compound; case; method; remark; result
the intermediate in the aqueous cleavage of the Si-O bond of Si(CH3)(OH)2-OSiH3 (a cluster model of a low-k organosilicate) by F⁻ with NH4⁺; "3 further explicit waters, etchant at 1 mol/L, its parts already together, associative path; at this point: adduct"; B3LYP-D4/C-PCM; -; "Si-O distance (bond to the leaving group) 1.783 Å; Si-F distance (new bond) 1.805 Å; angle between the new bond and the bond to the leaving group 175 degrees"
second transition state in the aqueous cleavage of the Si-O bond of Si(OH)2(O⁻)-OSiH3 (a cluster model of SiO2 in an alkali) by F⁻; "3 further explicit waters, etchant at 1 mol/L, associative path; at this point: Si-O breaks"; B3LYP-D4/C-PCM; continuum solvation is poor at so high a charge; "Si-O distance (bond to the leaving group) 2.218 Å; magnitude of the imaginary frequency 203 cm-1"
first transition state encountered when H3PO4 and H3O⁺ jointly cleave the Si-O bond of Si(OSiH3)3-OH (a cluster representing SiO2) in aqueous solution; "3 further explicit waters, etchant at 1 mol/L, its parts already together, associative path; at this point: Si-O forms and H transfer"; B3LYP-D4/C-PCM; -; "Si-O distance (bond to the leaving group) 1.761 Å; magnitude of the imaginary frequency 404 cm-1; Si-O distance (forming bond) 2.040 Å; angle between the forming bond and the bond to the leaving group 176 degrees"
second transition state of Si-O bond rupture in the wet etching of SiO2 by aqueous H2F3⁻ (cluster model Si(OSiH3)3-OH); "3 further explicit waters, etchant at 1 mol/L, associative path; at this point: Si-O breaks"; B3LYP-D4/C-PCM; -; "Si-O distance (bond to the leaving group) 2.315 Å; magnitude of the imaginary frequency 122 cm-1"
second intermediate in the aqueous cleavage of the Si-O bond of Si(OH)2F-OSi(OH)3 (a cluster model of SiO2) by water (helped by F⁻); "3 further explicit waters, etchant at 1 mol/L, associative path; at this point: adduct"; B3LYP-D4/C-PCM; -; Si-O distance (bond to the leaving group) 1.657 Å
first transition state in the aqueous cleavage of the Si-O bond of Si(OH)2-O in the ring Si(OH)2O(Si(OH)2O) (a cluster model of strained SiO2) by water; "3 further explicit waters, in pure water, associative path; at this point: Si-O forms"; B3LYP-D4/C-PCM; -; "Si-O distance (bond to the leaving group) 1.704 Å; magnitude of the imaginary frequency 37 cm-1; Si-O distance (forming bond) 2.647 Å; angle between the forming bond and the bond to the leaving group 167 degrees"
third transition state in the aqueous cleavage of the Si-O bond of Si(OH)2-O in the ring Si(OH)2O(Si(OH)2O) (a cluster model of strained SiO2) by water; "3 further explicit waters, in pure water, associative path; at this point: Si-O breaks and H transfer"; B3LYP-D4/C-PCM; -; "Si-O distance (bond to the leaving group) 1.973 Å; magnitude of the imaginary frequency 136 cm-1"
the ninth transition state in the aqueous cleavage of the Si-O bond of Si(NH2)2(OH)-OSiH3 (a cluster model of silicon oxynitride) by water (helped by H3PO4); "3 further explicit waters, etchant at 1 mol/L, associative path; at this point: Si-O breaks"; B3LYP-D4/C-PCM; -; "Si-O distance (bond to the leaving group) 2.554 Å; magnitude of the imaginary frequency 63 cm-1"